Simulation summary

Formula & System & Theory & Remark & Result \\
\hline
SiF2I2* → SiFI2* + F* on the Si/Ti-terminated C54-TiSi2(131) surface (lattice parameters a < b < c) & - & harmonic transition-state theory on RPBE//rev-vdW-DF2 & it probably has a faster way to split; only an estimate, as no saddle converged; a reactant or product has no intact minimum & log₁₀(k_−1/s⁻¹), reverse step, per site with θ = 1 for each reacting adsorbate, T = 300 °C -6.5 \\
the reaction CH3CH2OH* → CH3CHOH* + H* on Mo(110) precovered with 2.3 (EtCp) per nm² & 1.75 nm² cell & harmonic transition-state theory on RPBE//rev-vdW-DF2 & - & log₁₀(k_−1/s⁻¹), reverse step, per site with θ = 1 for each reacting adsorbate, T = 300 °C -1.6; log10(s$_{r}$) at 300 °C, with s$_{r}$ the reactive sticking coefficient without blocking by the layer -20.9 \\
the reaction Rh(acac)(cod)* → Rh(CH3C(O)CHC(CH2)O)(cod)* + H* on Rh(100) & acac: acetylacetonate, cod: 1,5-cyclooctadiene & harmonic transition-state theory on RPBE//rev-vdW-DF2 & a bond is so stretched that an adsorbate may be little more than its pieces & log₁₀(k_−1/s⁻¹), reverse step, per site with θ = 1 for each reacting adsorbate, T = 300 °C 1.3 \\
Ru(C$_{2}$H$_{4}$)Cl(CO)$_{3}$(ads) → RuCl(CO)$_{3}$(ads) + C$_{2}$H$_{4}$(ads) on mixed-terminated (Al/Ru) RuAl(110) & - & harmonic transition-state theory on r²SCAN+rVV10//rev-vdW-DF2 & the same calculation in rev-vdW-DF2 missed its lab check on barriers; no saddle was found on the path; the slab's lower magnetic state isn't used & log₁₀(k_−1/s⁻¹), reverse step, per site with θ = 1 for each reacting adsorbate, T = 300 °C 2.3 \\